Calculated properties

With r²SCAN, we obtain for Sn5SiGe6 in P31m, no. 157 (+2% biaxial strain in the (0001) plane) (remark: doubtful) a strain energy of 9.084 meV/atom.
Calculations on Hf4NbN5 in I4/mmm (+1.2% biaxial strain in the (100) plane) with GGA-PBE yield a strain energy of 4.950 meV/atom and a ⟨σ_∥⟩ (tension positive) of 5.872 GPa.
Calculations on HfAsI in P3m1 (+2% biaxial strain in the (0001) plane) with PBE+D3(BJ) yield a strain energy of 6.919 meV/atom and a ⟨σ_∥⟩ (tension positive) of 2.002 GPa.
Calculations on Ti2ZrBa3O9 in Amm2, no. 38 (+2% biaxial strain in the (001) plane, other dimensions held) with r²SCAN yield a strain energy of 11.98 meV/atom and a ⟨σ_∥⟩ (tension positive) of 6.729 GPa.